Calculated properties

Formula & Symmetry & System & experimental value & Theory & Remark & Work function [eV] \\
\hline
Cu & Fm-3m & (335) surface, unreconstructed, vicinal to (111) & Cu (Fm-3m): work function = 4.5 eV (photoelectric) & RPBE on rescaled PBEsol geometries & not checked against measurements & 4.4 \\
Ni$_2$Al$_3$ & P-3m1, No. 164 & (10-11) face, outer planes as cut: Al/Al2/Ni/Ni at depths of 0.0/0.1/1.4/1.5 Å, axes: 4.0 × 4.0 × 4.9 Å & - & rev-vdW-DF2 & not checked against measurements & 3.9 \\
Ta & Im-3m, No. 229 & (310) face, vicinal to (110), no surface reconstruction & Ta (A2, Im-3m): work function = 4.1 eV & PBEsol & not checked against measurements & 3.9 \\
Pt & Fm-3m, No. 225 & (111) face, assuming the surface does not reconstruct & work function = 5.93 eV ((111) face, relative to total-emission value 5.32 eV, field emission) & RPBE on rescaled PBEsol geometries & not checked against measurements & 5.5 \\
WSi2 & I4/mmm & (211) surface, outer planes as cut: Si/W/Si/Si at depths of 0.0/0.5/1.0/1.4 Å, axes: 3.2 × 3.2 × 7.9 Å & WSi2 (I4/mmm): work function = 4.62 eV & rev-vdW-DF2 & not checked against measurements & 4.8 \\
Rh$_2$Si & Pnma, No. 62 & (111) face, outer planes as cut: Rh/Rh/Rh/Rh at depths of 0.0/0.2/0.4/0.5 Å, axes: 5.5 × 3.9 × 7.4 Å & - & r2SCAN+rVV10//rev-vdW-DF2 & not checked against measurements & 4.6 \\
Ru(0001) surface & - & - & - & PBEsol & - & 5.2 \\
Rh(111) with 25% of its top-layer atoms replaced by In & - & - & - & PBEsol & the added element's arrangement is assumed & 4.8 \\
ZrSi$_2$ & Cmcm, No. 63 & (021) face, outer planes as cut: Si/Si/Si/Zr at depths of 0.0/0.9/1.3/2.0 Å, axes: 3.7 × 14.8 × 3.7 Å & ZrSi2 (Cmcm): work function = 3.95 eV & r2SCAN+rVV10//rev-vdW-DF2 & not checked against measurements; the surface reconstructs far from this termination & 4.6 \\
CoSi$_2$ & - & (553) face, CaF₂ structure, non-reconstructed, cut off-axis from (111), complete Si–Co–Si sandwich atop each terrace, step-edge termination with the next-to-lowest PBEsol energy midway between the Si-rich and Co-rich limits, fewest neighbors on Si (4), 1 more Si per edge repeat than bulk and terraces account for & - & LDA on rescaled PBEsol geometries & not checked against measurements & 5.3 \\
Mo$_3$Si & Pm-3n, No. 223 & (211) face, outer planes as cut: Mo2/Mo2/Mo2Si2/Mo2 at depths of 0.0/1.0/1.5/2.0 Å & - & optB88-vdW//rev-vdW-DF2 & not checked against measurements & 4.0 \\
RhSi & Pnma, No. 62 & (001) face, outer planes as cut: Rh/Rh/Si/Si at depths of 0.0/0.6/1.5/2.3 Å, axes: 5.6 × 3.1 × 6.4 Å & - & optB88-vdW//rev-vdW-DF2 & not checked against measurements & 4.7 \\